{"compound": "monoclinic AgBi2S3Cl(010) surface", "space_group": "No. 11", "system": "6.0 Å thick film", "method": "LAK", "remark": "doubtful: it includes the strain energy of another functional's geometry", "surface formation energy [J m-2]": 0.47}
{"compound": "tetragonal ScRhCuSi2(100) surface", "space_group": "No. 119", "system": "7.7 Å thick film", "method": "PET-OMAD-S (machine-learned potential)", "surface formation energy [J m-2]": 1.81}